Relaxed structures from a DFT study of CH4 adsorbed on bare IrO2(110)

They can include metastable forms and reference structures, such as a clean host or a free molecule. Learned potentials proposed many of the starting structures, and made any amorphous part.

A slab (CH4Ir36O72), relaxed in r2SCAN+rVV10 with the first 36 atoms held:
113
Lattice="11.395 0 0 -4.3741 10.5221 0 0 0 26" pbc="T T F"
O 0 0 5
O 8.767 1.754 5
O 6.139 3.507 5
O 3.51 5.261 5
O 0.882 7.015 5
O -1.746 8.768 5
O 2.398 0.747 6.21
Ir 4.383 0.877 6.21
Ir 10.081 0.877 6.21
O 6.369 1.006 6.21
O -0.23 2.501 6.21
Ir 1.755 2.631 6.21
Ir 7.453 2.631 6.21
O 3.741 2.76 6.21
O 8.537 4.255 6.21
Ir -0.873 4.384 6.21
Ir 4.824 4.384 6.21
O 1.113 4.513 6.21
O 5.908 6.008 6.21
Ir 2.196 6.138 6.21
Ir 7.894 6.138 6.21
O -1.516 6.267 6.21
O 3.28 7.762 6.21
Ir -0.432 7.891 6.21
Ir 5.266 7.891 6.21
O 7.251 8.021 6.21
O 0.652 9.516 6.21
Ir -3.06 9.645 6.21
Ir 2.638 9.645 6.21
O 4.623 9.774 6.21
O 0 0 7.419
O 8.767 1.754 7.419
O 6.139 3.507 7.419
O 3.51 5.261 7.419
O 0.882 7.015 7.419
O -1.746 8.768 7.419
O 4.24 0.666 8.122
O 1.615 2.42 8.124
O -1.012 4.171 8.122
O 7.764 5.949 8.126
O 5.123 7.677 8.126
O 2.514 9.453 8.126
O 6.737 1.56 9.276
Ir 3.024 1.688 9.341
O 4.11 3.313 9.275
Ir 0.398 3.441 9.341
O 1.482 5.066 9.275
Ir 9.166 5.194 9.337
O -1.146 6.82 9.276
Ir 6.532 6.951 9.345
O 7.615 8.573 9.282
Ir 3.911 8.7 9.345
O 4.993 10.322 9.282
Ir 1.277 10.457 9.337
O 1.94 0.062 9.448
Ir 8.722 1.684 9.37
O -0.687 1.815 9.448
Ir 6.094 3.439 9.367
O 8.08 3.569 9.444
Ir 3.466 5.194 9.367
O 5.453 5.322 9.435
Ir 0.837 6.947 9.367
O 2.821 7.078 9.435
Ir -1.792 8.7 9.37
O 0.194 8.831 9.444
Ir 6.975 10.454 9.37
O 4.437 0.958 10.556
O 1.815 2.719 10.56
O -0.818 4.465 10.556
O 7.956 6.223 10.551
O 5.263 7.888 10.577
O 2.692 9.735 10.551
O 8.666 1.605 11.321
O 6.038 3.351 11.319
O 3.409 5.108 11.319
O 0.777 6.862 11.319
O -1.845 8.618 11.321
O 6.92 10.371 11.322
Ir 7.792 5.972 12.446
Ir 2.523 9.487 12.446
O 2.292 0.592 12.524
Ir 4.273 0.718 12.46
Ir 9.972 0.719 12.55
O -0.333 2.344 12.524
Ir 1.648 2.469 12.463
O 8.436 4.097 12.519
Ir -0.977 4.221 12.46
Ir 4.721 4.225 12.547
O 5.818 5.836 12.482
Ir 2.089 5.981 12.547
O 3.155 7.612 12.482
Ir 5.158 7.729 12.516
O 0.545 9.362 12.519
Ir -3.163 9.484 12.55
O 6.26 0.847 12.603
Ir 7.346 2.47 12.553
O 3.634 2.604 12.604
O 1.01 4.355 12.604
O -1.621 6.106 12.603
Ir -0.539 7.731 12.553
O 7.157 7.856 12.584
O 4.507 9.624 12.584
O 8.677 1.617 13.716
O 6.047 3.373 13.715
O 3.435 5.148 13.715
O 0.794 6.879 13.715
O -1.837 8.633 13.716
O 6.923 10.374 13.718
H 4.754 7.125 14.232
H 5.817 8.713 14.676
C 5.236 7.842 14.981
H 5.87 7.16 15.546
H 4.367 8.165 15.55

A slab (CH4Ir36O72), relaxed in r2SCAN+rVV10 with the first 36 atoms held:
113
Lattice="11.395 0 0 -4.3741 10.5221 0 0 0 26" pbc="T T F"
O 0 0 5
O 8.767 1.754 5
O 6.139 3.507 5
O 3.51 5.261 5
O 0.882 7.015 5
O -1.746 8.768 5
O 2.398 0.747 6.21
Ir 4.383 0.877 6.21
Ir 10.081 0.877 6.21
O 6.369 1.006 6.21
O -0.23 2.501 6.21
Ir 1.755 2.631 6.21
Ir 7.453 2.631 6.21
O 3.741 2.76 6.21
O 8.537 4.255 6.21
Ir -0.873 4.384 6.21
Ir 4.824 4.384 6.21
O 1.113 4.513 6.21
O 5.908 6.008 6.21
Ir 2.196 6.138 6.21
Ir 7.894 6.138 6.21
O -1.516 6.267 6.21
O 3.28 7.762 6.21
Ir -0.432 7.891 6.21
Ir 5.266 7.891 6.21
O 7.251 8.021 6.21
O 0.652 9.516 6.21
Ir -3.06 9.645 6.21
Ir 2.638 9.645 6.21
O 4.623 9.774 6.21
O 0 0 7.419
O 8.767 1.754 7.419
O 6.139 3.507 7.419
O 3.51 5.261 7.419
O 0.882 7.015 7.419
O -1.746 8.768 7.419
O 4.241 0.663 8.126
O 1.631 2.438 8.126
O -1.016 4.174 8.122
O 7.753 5.927 8.124
O 5.126 7.678 8.122
O 2.508 9.457 8.126
O 6.733 1.558 9.282
Ir 3.029 1.685 9.345
O 4.111 3.308 9.282
Ir 0.395 3.443 9.338
O 1.481 5.067 9.276
Ir 9.163 5.196 9.341
O -1.147 6.82 9.275
Ir 6.537 6.948 9.341
O 7.62 8.574 9.275
Ir 3.91 8.701 9.337
O 4.993 10.327 9.276
Ir 1.276 10.458 9.345
O 1.939 0.063 9.435
Ir 8.721 1.685 9.37
O -0.688 1.816 9.444
Ir 6.093 3.439 9.37
O 8.079 3.569 9.448
Ir 3.465 5.192 9.37
O 5.451 5.322 9.448
Ir 0.837 6.947 9.367
O 2.824 7.076 9.444
Ir -1.791 8.701 9.367
O 0.196 8.829 9.435
Ir 6.975 10.454 9.367
O 4.381 0.873 10.577
O 1.81 2.721 10.551
O -0.819 4.466 10.556
O 7.953 6.227 10.56
O 5.32 7.972 10.556
O 2.7 9.73 10.551
O 8.668 1.603 11.321
O 6.038 3.356 11.322
O 3.41 5.112 11.322
O 0.782 6.858 11.319
O -1.848 8.615 11.319
O 6.915 10.369 11.319
Ir 1.641 2.473 12.447
Ir 2.536 9.479 12.446
O 2.273 0.598 12.482
Ir 4.276 0.715 12.517
O -0.337 2.347 12.519
Ir 7.35 2.47 12.549
O 8.431 4.1 12.524
Ir -0.983 4.225 12.46
Ir 4.716 4.227 12.55
O 5.806 5.851 12.523
Ir 7.786 5.976 12.463
O 3.18 7.604 12.519
Ir -0.535 7.732 12.547
Ir 5.161 7.728 12.46
O 0.562 9.343 12.482
Ir -3.167 9.488 12.547
Ir 9.974 0.717 12.553
O 6.275 0.841 12.584
O 3.625 2.61 12.584
O 1.004 4.354 12.603
Ir 2.09 5.978 12.553
O -1.622 6.111 12.604
O 7.148 7.863 12.604
O 4.518 9.613 12.603
O 8.676 1.618 13.716
O 6.041 3.36 13.718
O 3.42 5.125 13.716
O 0.791 6.881 13.715
O -1.821 8.655 13.715
O 6.933 10.386 13.715
H 3.871 0.112 14.233
H 4.935 1.699 14.675
C 4.356 0.828 14.981
H 4.991 0.146 15.544
H 3.488 1.15 15.553

A slab (CH4Ir36O72), relaxed in r2SCAN+rVV10 with the first 36 atoms held:
113
Lattice="11.395 0 0 -4.3741 10.5221 0 0 0 26" pbc="T T F"
O 0 0 5
O 8.767 1.754 5
O 6.139 3.507 5
O 3.51 5.261 5
O 0.882 7.015 5
O -1.746 8.768 5
O 2.398 0.747 6.21
Ir 4.383 0.877 6.21
Ir 10.081 0.877 6.21
O 6.369 1.006 6.21
O -0.23 2.501 6.21
Ir 1.755 2.631 6.21
Ir 7.453 2.631 6.21
O 3.741 2.76 6.21
O 8.537 4.255 6.21
Ir -0.873 4.384 6.21
Ir 4.824 4.384 6.21
O 1.113 4.513 6.21
O 5.908 6.008 6.21
Ir 2.196 6.138 6.21
Ir 7.894 6.138 6.21
O -1.516 6.267 6.21
O 3.28 7.762 6.21
Ir -0.432 7.891 6.21
Ir 5.266 7.891 6.21
O 7.251 8.021 6.21
O 0.652 9.516 6.21
Ir -3.06 9.645 6.21
Ir 2.638 9.645 6.21
O 4.623 9.774 6.21
O 0 0 7.419
O 8.767 1.754 7.419
O 6.139 3.507 7.419
O 3.51 5.261 7.419
O 0.882 7.015 7.419
O -1.746 8.768 7.419
O 4.259 0.698 8.126
O 1.616 2.422 8.126
O -0.991 4.2 8.126
O 7.754 5.931 8.122
O 5.128 7.685 8.124
O 2.501 9.436 8.122
O 6.742 1.563 9.282
Ir 3.023 1.691 9.346
O 4.105 3.315 9.289
Ir 0.402 3.44 9.346
O 1.485 5.063 9.289
Ir 9.165 5.2 9.337
O -1.144 6.825 9.282
Ir 6.538 6.953 9.34
O 7.623 8.578 9.279
Ir 3.911 8.706 9.34
O 4.995 10.332 9.279
Ir 1.284 10.459 9.337
O 1.945 0.063 9.43
Ir 8.724 1.691 9.368
O -0.688 1.82 9.431
Ir 6.095 3.443 9.371
O 8.081 3.575 9.439
Ir 3.468 5.197 9.37
O 5.453 5.327 9.445
Ir 0.84 6.95 9.371
O 2.826 7.08 9.445
Ir -1.788 8.705 9.368
O 0.199 8.834 9.439
Ir 6.979 10.459 9.367
O 4.445 0.959 10.551
O 1.733 2.598 10.581
O -0.82 4.472 10.551
O 7.949 6.222 10.556
O 5.328 7.984 10.559
O 2.694 9.728 10.555
O 8.674 1.617 11.322
O 6.052 3.372 11.323
O 3.42 5.125 11.322
O 0.791 6.883 11.322
O -1.836 8.63 11.322
O 6.928 10.383 11.32
Ir 4.29 0.724 12.449
Ir -0.978 4.239 12.449
O 2.314 0.596 12.508
Ir 9.984 0.732 12.549
O -0.337 2.365 12.51
Ir 1.667 2.497 12.527
O 8.439 4.112 12.529
O 5.811 5.868 12.531
Ir 7.793 5.99 12.46
O 3.189 7.618 12.531
Ir 5.168 7.745 12.463
O 0.559 9.371 12.528
Ir -3.156 9.5 12.549
Ir 2.541 9.495 12.46
O 6.272 0.857 12.598
Ir 7.355 2.482 12.555
O 3.665 2.611 12.565
Ir 4.731 4.238 12.551
O 1.005 4.386 12.564
Ir 2.098 5.995 12.55
O -1.616 6.12 12.598
Ir -0.531 7.743 12.555
O 7.156 7.876 12.594
O 4.526 9.631 12.594
O 8.688 1.628 13.718
O 6.055 3.384 13.717
O 3.407 5.107 13.719
O 0.801 6.89 13.717
O -1.831 8.648 13.718
O 6.928 10.383 13.713
H 1.969 2.961 14.274
H 0.408 2.128 14.939
H 1.956 1.22 14.978
C 1.488 2.199 14.986
H 1.792 2.757 15.876

A slab (CH4Ir36O72), relaxed in r2SCAN+rVV10 with the first 36 atoms held:
113
Lattice="11.395 0 0 -4.3741 10.5221 0 0 0 26" pbc="T T F"
O 0 0 5
O 8.767 1.754 5
O 6.139 3.507 5
O 3.51 5.261 5
O 0.882 7.015 5
O -1.746 8.768 5
O 2.398 0.747 6.21
Ir 4.383 0.877 6.21
Ir 10.081 0.877 6.21
O 6.369 1.006 6.21
O -0.23 2.501 6.21
Ir 1.755 2.631 6.21
Ir 7.453 2.631 6.21
O 3.741 2.76 6.21
O 8.537 4.255 6.21
Ir -0.873 4.384 6.21
Ir 4.824 4.384 6.21
O 1.113 4.513 6.21
O 5.908 6.008 6.21
Ir 2.196 6.138 6.21
Ir 7.894 6.138 6.21
O -1.516 6.267 6.21
O 3.28 7.762 6.21
Ir -0.432 7.891 6.21
Ir 5.266 7.891 6.21
O 7.251 8.021 6.21
O 0.652 9.516 6.21
Ir -3.06 9.645 6.21
Ir 2.638 9.645 6.21
O 4.623 9.774 6.21
O 0 0 7.419
O 8.767 1.754 7.419
O 6.139 3.507 7.419
O 3.51 5.261 7.419
O 0.882 7.015 7.419
O -1.746 8.768 7.419
O 4.241 0.664 8.123
O 1.613 2.418 8.123
O -1.014 4.172 8.123
O 7.752 5.926 8.123
O 5.124 7.679 8.123
O 2.496 9.433 8.123
O 6.737 1.558 9.274
Ir 3.024 1.687 9.34
O 4.109 3.312 9.274
Ir 0.396 3.441 9.34
O 1.481 5.066 9.274
Ir 9.163 5.194 9.34
O -1.147 6.819 9.274
Ir 6.535 6.948 9.34
O 7.619 8.573 9.274
Ir 3.907 8.702 9.34
O 4.991 10.327 9.274
Ir 1.278 10.455 9.34
O 1.94 0.061 9.448
Ir 8.721 1.685 9.369
O -0.688 1.815 9.448
Ir 6.093 3.438 9.369
O 8.079 3.569 9.447
Ir 3.464 5.192 9.369
O 5.45 5.322 9.447
Ir 0.836 6.946 9.369
O 2.822 7.076 9.447
Ir -1.792 8.7 9.369
O 0.194 8.83 9.448
Ir 6.975 10.453 9.369
O 4.438 0.958 10.558
O 1.81 2.713 10.558
O -0.818 4.467 10.558
O 7.949 6.221 10.558
O 5.321 7.975 10.558
O 2.692 9.728 10.558
O 8.664 1.599 11.32
O 6.035 3.352 11.32
O 3.406 5.107 11.32
O 0.779 6.861 11.321
O -1.849 8.614 11.321
O 6.918 10.368 11.321
O 2.29 0.586 12.518
Ir 4.271 0.709 12.459
O -0.338 2.339 12.517
Ir 1.643 2.463 12.458
O 8.428 4.093 12.516
Ir -0.985 4.216 12.458
O 5.8 5.847 12.515
Ir 7.782 5.97 12.458
O 3.172 7.601 12.517
Ir 5.153 7.724 12.458
O 0.544 9.354 12.517
Ir 2.525 9.478 12.458
Ir 9.97 0.711 12.552
O 6.257 0.84 12.601
Ir 7.342 2.464 12.551
O 3.63 2.594 12.602
Ir 4.713 4.218 12.55
O 1.001 4.347 12.602
Ir 2.085 5.972 12.552
O -1.627 6.101 12.603
Ir -0.543 7.725 12.552
O 7.14 7.855 12.602
Ir -3.171 9.479 12.552
O 4.512 9.608 12.602
O 8.67 1.611 13.712
O 6.045 3.369 13.71
O 3.415 5.118 13.712
O 0.786 6.872 13.713
O -1.842 8.625 13.712
O 6.925 10.379 13.713
H 6.053 2.703 16.048
C 6.031 2.597 17.131
H 5.884 1.553 17.401
H 6.975 2.944 17.548
H 5.216 3.193 17.536

A slab (CH4Ir36O72), relaxed in rev-vdW-DF2 with the first 36 atoms held:
113
Lattice="11.4679 0 0 -4.4021 10.5894 0 0 0 26.1664" pbc="T T F"
O 0 0 5.032
O 8.823 1.765 5.032
O 6.178 3.529 5.032
O 3.533 5.295 5.032
O 0.888 7.06 5.032
O -1.757 8.824 5.032
O 2.413 0.752 6.25
Ir 4.411 0.883 6.25
Ir 10.146 0.883 6.25
O 6.41 1.012 6.25
O -0.232 2.517 6.25
Ir 1.766 2.648 6.25
Ir 7.501 2.648 6.25
O 3.765 2.778 6.25
O 8.592 4.282 6.25
Ir -0.879 4.412 6.25
Ir 4.855 4.412 6.25
O 1.12 4.542 6.25
O 5.946 6.046 6.25
Ir 2.21 6.177 6.25
Ir 7.944 6.177 6.25
O -1.526 6.307 6.25
O 3.301 7.812 6.25
Ir -0.435 7.941 6.25
Ir 5.3 7.941 6.25
O 7.297 8.072 6.25
O 0.656 9.577 6.25
Ir -3.08 9.707 6.25
Ir 2.655 9.707 6.25
O 4.653 9.837 6.25
O 0 0 7.467
O 8.823 1.765 7.467
O 6.178 3.529 7.467
O 3.533 5.295 7.467
O 0.888 7.06 7.467
O -1.757 8.824 7.467
O 4.246 0.639 8.188
O 1.604 2.403 8.19
O -1.04 4.166 8.188
O 7.778 5.94 8.194
O 5.134 7.694 8.195
O 2.499 9.463 8.194
O 6.769 1.552 9.323
O 4.124 3.317 9.323
O 1.479 5.081 9.323
O -1.165 6.846 9.323
O 7.653 8.61 9.33
O 5.013 10.371 9.33
Ir 3.032 1.681 9.408
Ir 8.766 1.678 9.433
Ir 0.389 3.444 9.408
Ir 6.121 3.443 9.429
Ir 3.476 5.209 9.43
Ir 9.212 5.208 9.405
Ir 0.83 6.974 9.43
Ir 6.564 6.976 9.414
Ir -1.816 8.738 9.433
Ir 3.922 8.739 9.414
Ir 1.273 10.506 9.405
Ir 7.008 10.502 9.432
O 1.94 0.044 9.53
O -0.704 1.808 9.53
O 8.119 3.573 9.527
O 5.474 5.337 9.518
O 2.826 7.103 9.518
O 0.182 8.868 9.527
O 4.456 0.952 10.629
O 1.817 2.723 10.632
O -0.831 4.48 10.629
O 8.002 6.25 10.623
O 2.699 9.788 10.623
O 5.295 7.935 10.657
O 8.703 1.587 11.399
O 6.057 3.341 11.396
O 3.409 5.109 11.395
O 0.76 6.876 11.396
O -1.875 8.645 11.4
O 6.946 10.41 11.399
Ir 7.822 5.974 12.541
Ir 2.514 9.515 12.541
O 2.287 0.568 12.638
Ir 4.277 0.689 12.558
Ir 10.014 0.69 12.636
O -0.354 2.329 12.638
Ir 1.635 2.451 12.561
Ir 7.37 2.451 12.641
O 8.472 4.093 12.634
Ir -1.005 4.213 12.558
Ir 4.728 4.217 12.632
O 5.838 5.841 12.581
Ir 2.079 5.984 12.632
O 3.153 7.633 12.58
Ir -0.565 7.746 12.641
Ir 5.168 7.746 12.605
O 0.528 9.394 12.634
Ir -3.206 9.512 12.636
O 6.274 0.814 12.709
O 3.632 2.583 12.708
O 0.991 4.345 12.709
O -1.656 6.106 12.709
O 7.18 7.868 12.682
O 4.509 9.65 12.681
O 8.707 1.59 13.81
O 6.062 3.361 13.808
O 3.436 5.149 13.807
O 0.777 6.888 13.808
O -1.874 8.651 13.81
O 6.94 10.401 13.812
H 4.759 7.143 14.334
H 5.825 8.743 14.797
C 5.247 7.858 15.095
H 5.892 7.168 15.654
H 4.368 8.171 15.672

A slab (CH4Ir36O72), relaxed in vdW-DF2 with the first 36 atoms held:
113
Lattice="11.7722 0 0 -4.5189 10.8703 0 0 0 26.8606" pbc="T T F"
O 0 0 5.165
O 9.057 1.812 5.165
O 6.342 3.623 5.165
O 3.626 5.435 5.165
O 0.911 7.247 5.165
O -1.804 9.058 5.165
O 2.477 0.772 6.416
Ir 4.528 0.906 6.416
Ir 10.415 0.906 6.416
O 6.58 1.039 6.416
O -0.238 2.584 6.416
Ir 1.813 2.718 6.416
Ir 7.7 2.718 6.416
O 3.865 2.851 6.416
O 8.82 4.396 6.416
Ir -0.902 4.529 6.416
Ir 4.984 4.529 6.416
O 1.15 4.662 6.416
O 6.104 6.207 6.416
Ir 2.269 6.341 6.416
Ir 8.155 6.341 6.416
O -1.566 6.474 6.416
O 3.389 8.019 6.416
Ir -0.446 8.152 6.416
Ir 5.44 8.152 6.416
O 7.491 8.287 6.416
O 0.674 9.831 6.416
Ir -3.161 9.964 6.416
Ir 2.725 9.964 6.416
O 4.776 10.098 6.416
O 0 0 7.665
O 9.057 1.812 7.665
O 6.342 3.623 7.665
O 3.626 5.435 7.665
O 0.911 7.247 7.665
O -1.804 9.058 7.665
O 4.389 0.699 8.413
O 1.675 2.51 8.414
O -1.039 4.321 8.413
O 8.01 6.135 8.418
O 5.301 7.943 8.421
O 2.59 9.751 8.418
O 6.963 1.614 9.598
O 4.248 3.426 9.597
O 1.533 5.237 9.598
O -1.182 7.049 9.598
O 7.872 8.86 9.604
O 5.16 10.669 9.604
Ir 3.128 1.749 9.667
Ir 9.014 1.747 9.689
Ir 0.414 3.56 9.667
Ir 6.299 3.558 9.686
Ir 3.584 5.371 9.687
Ir 9.472 5.371 9.665
Ir 0.868 7.182 9.686
Ir 6.755 7.184 9.674
Ir -1.847 8.994 9.689
Ir 4.041 8.995 9.674
Ir 1.323 10.808 9.665
Ir 7.21 10.805 9.689
O 2.009 0.07 9.769
O -0.706 1.881 9.769
O 8.351 3.693 9.767
O 5.636 5.503 9.762
O 2.918 7.317 9.762
O 0.204 9.129 9.766
O 4.577 0.981 10.925
O 1.866 2.797 10.927
O -0.851 4.603 10.925
O 8.215 6.417 10.922
O 2.772 10.048 10.922
O 5.456 8.177 10.951
O 8.968 1.679 11.711
O 6.251 3.48 11.709
O 3.533 5.295 11.707
O 0.815 7.108 11.709
O -1.891 8.925 11.711
O 7.165 10.737 11.71
Ir 4.429 0.761 12.911
Ir 1.716 2.571 12.913
Ir -0.997 4.381 12.911
Ir 8.064 6.189 12.898
Ir 5.344 8.008 12.935
Ir 2.62 9.821 12.898
O 2.385 0.637 13.002
Ir 10.318 0.763 12.991
O -0.327 2.447 13.002
Ir 7.602 2.571 12.995
O 8.731 4.257 13
Ir 4.889 4.382 12.987
O 6.025 6.053 12.951
Ir 2.171 6.196 12.987
O 3.278 7.887 12.952
Ir -0.544 8.007 12.995
O 7.405 8.133 13.04
O 0.58 9.696 13
Ir -3.255 9.82 12.991
O 4.668 9.959 13.041
O 6.478 0.89 13.066
O 3.765 2.704 13.063
O 1.052 4.515 13.063
O -1.664 6.323 13.066
O 8.973 1.683 14.187
O 6.258 3.502 14.185
O 3.552 5.323 14.182
O 0.832 7.122 14.185
O -1.89 8.931 14.187
O 7.165 10.737 14.187
H 5.033 7.528 14.856
H 6.017 9.015 15.443
C 5.424 8.147 15.713
H 4.524 8.445 16.247
H 6.021 7.436 16.282

A slab (CH4Ir36O72), relaxed in RPBE with the first 36 atoms held:
113
Lattice="11.5876 0 0 -4.448 10.6999 0 0 0 26.4394" pbc="T T F"
O 0 0 5.085
O 8.915 1.784 5.085
O 6.243 3.566 5.085
O 3.569 5.35 5.085
O 0.897 7.134 5.085
O -1.776 8.916 5.085
O 2.438 0.76 6.315
Ir 4.457 0.892 6.315
Ir 10.251 0.892 6.315
O 6.477 1.023 6.315
O -0.234 2.543 6.315
Ir 1.785 2.675 6.315
Ir 7.579 2.675 6.315
O 3.804 2.807 6.315
O 8.681 4.327 6.315
Ir -0.888 4.458 6.315
Ir 4.905 4.458 6.315
O 1.132 4.589 6.315
O 6.008 6.109 6.315
Ir 2.233 6.242 6.315
Ir 8.027 6.242 6.315
O -1.542 6.373 6.315
O 3.335 7.893 6.315
Ir -0.439 8.024 6.315
Ir 5.355 8.024 6.315
O 7.373 8.157 6.315
O 0.663 9.677 6.315
Ir -3.112 9.808 6.315
Ir 2.683 9.808 6.315
O 4.701 9.939 6.315
O 0 0 7.544
O 8.915 1.784 7.544
O 6.243 3.566 7.544
O 3.569 5.35 7.544
O 0.897 7.134 7.544
O -1.776 8.916 7.544
O 4.338 0.714 8.276
O 1.667 2.498 8.277
O -1.006 4.279 8.276
O 7.903 6.071 8.282
O 5.232 7.84 8.288
O 2.572 9.628 8.281
O 6.869 1.612 9.465
Ir 3.094 1.743 9.511
Ir 8.887 1.741 9.54
O 4.197 3.396 9.465
Ir 0.422 3.526 9.511
Ir 6.215 3.525 9.538
O 1.524 5.179 9.465
Ir 3.542 5.308 9.538
Ir 9.337 5.309 9.509
O -1.148 6.962 9.465
Ir 0.869 7.092 9.538
Ir 6.662 7.095 9.524
O 7.763 8.745 9.474
Ir -1.804 8.874 9.54
Ir 3.994 8.875 9.524
O 5.095 10.525 9.474
Ir 1.317 10.66 9.509
Ir 7.111 10.658 9.54
O 1.991 0.09 9.6
O -0.681 1.873 9.6
O 8.234 3.655 9.597
O 5.561 5.438 9.596
O 2.887 7.222 9.596
O 0.215 9.006 9.597
O 4.516 0.982 10.749
O -0.827 4.547 10.749
O 8.096 6.331 10.748
O 2.738 9.907 10.748
O 1.849 2.771 10.752
O 5.379 8.062 10.79
O 8.856 1.697 11.537
O 6.183 3.471 11.534
O 3.506 5.255 11.533
O 0.831 7.042 11.534
O -1.833 8.829 11.537
O 7.082 10.614 11.536
Ir 4.39 0.795 12.7
Ir 1.719 2.576 12.703
Ir -0.952 4.359 12.7
Ir 7.967 6.139 12.689
Ir 2.61 9.713 12.689
O 2.38 0.675 12.806
Ir 10.186 0.799 12.792
O -0.291 2.457 12.806
Ir 7.514 2.578 12.797
O 8.626 4.239 12.806
Ir 4.842 4.359 12.789
O 5.963 6.005 12.769
Ir 2.166 6.144 12.789
O 3.255 7.811 12.768
Ir -0.505 7.928 12.797
Ir 5.289 7.926 12.758
O 7.319 8.048 12.847
O 0.603 9.593 12.806
Ir -3.173 9.712 12.792
O 4.622 9.848 12.847
O 6.406 0.919 12.867
O 3.734 2.704 12.863
O 1.063 4.487 12.863
O -1.611 6.268 12.867
O 8.864 1.706 13.971
O 6.187 3.487 13.97
O 3.522 5.279 13.966
O 0.845 7.052 13.97
O -1.827 8.84 13.971
O 7.086 10.62 13.971
H 4.929 7.398 14.593
H 5.955 8.921 15.153
C 5.367 8.041 15.428
H 5.984 7.324 15.981
H 4.474 8.338 15.989
